Computed values

Within revPBE, NiAuIn [P3m1] is found to have an energy of formation of -0.02 eV/atom.